- Al2Zr2TeSe in P4mm: PET-OMat-S (machine-learned potential) lowest optical phonon frequency at Γ (imaginary shown as negative) -27.00 1/cm